Calculated properties

PET-MAD-S 1.6 (machine-learned potential) gives CsAuH₃ (100) (I4/mmm, #139) (slab thickness = 6.2 Å) an E_surf of 0.19 J m⁻².